Computed values

Rb4CdP2 [R-3m] by PBEsol → volume 39 Å³ per atom